Simulation summary

Task: estimate the r2SCAN result for an arsenic–carbon defect pair ($\mathrm{As_{Si}}$–$\mathrm{C_{O}}$) in α-quartz silica [P3$_2$21, trigonal] (M$_{tot}$ = 0 μ_B at q = +1, M$_{tot}$ = 1 μ_B at q = 0) (remark: it has rearranged away from the named sites; the same atoms are lower as another defect; such values missed their lab check).
Answer: FWHM at 0 K of the luminescence from electron capture by a centre of charge +1 0.66 eV